Simulation summary

DD-PBE0 on HSE06 geometries run on monoclinic HfO2 (P21/c), Y on Hf's site next to interstitial Cu, charge -1, spin 1/2, about C1 symmetry, nucleus: Hf with 7 O at 2.02 to 2.32 Å and 1 Cu at 2.57 Å, 2.57 Å from the atom with the most spin (remark: hardly checked against measurements for such a metal; this charge is never the stable one; the orbital term is left out, and may be large; the isotropic part lacks core polarization) finished: Hf-177 isotropic HFCC = 28.7 MHz, ¹⁷⁷Hf anisotropic hyperfine parameter b (A∥ = a + 2b) = 7.62 MHz